Calculated properties

Q: What does LAK on r²SCAN geometries give for a Ga atom (bonded to 4 O; 2.64 Å from the defect) at interstitial H (charge -1; as a hydroxyl; nearest metals Ga at 2.3 Å, Ga at 2.6 Å, In at 2.9 Å, Ga at 2.9 Å and Zn at 3.0 Å) in non-crystalline InGaZnO₄ formed by cooling at 270 kelvin per picosecond (remark: such values missed their lab check; a learned potential made the glass; metals trap two of the electrons, and in HSE06 such forms are almost never as stable as charge +1; includes a lasting rearrangement of the glass)?
A: The ⁷¹Ga C_Q is 12.8 MHz.

Task: estimate the HSE06-D3(BJ)//r²SCAN+rVV10 result for H2O adsorbed on a full inhibitor layer of pivalic acid (bound by tBuCOOH + OH* → C5H9O2* + H2O; 2.8 per nm²) on amorphous SiO2 with 4.1 OH per nm² (1.45 nm² cell) (remark: r2SCAN+rVV10 missed its lab check on layers' densities and losses; one patch of a glass that a learned potential made; the slab has a lower form).
Answer: adsorption energy of the intact molecule, negative when bound -0.46 eV